Calculated properties

monoclinic Cs2BaSn2S4 in C2/m, (010) surface, slab thickness = 8.3 Å by DFT-PBEsol => EA 2.1 eV
Ga3NP2 in I-4m2, (100) surface, 7.3 Å film by PBEsol+D3(BJ) => EA 4.5 eV
HfS2 in Fd-3m, (001) surface, 12.8 Å film by DFT-PBEsol => EA 5.3 eV
LuPO4 in I41/a, (001) surface, 5.5 Å film by DFT-PBEsol => EA 2.5 eV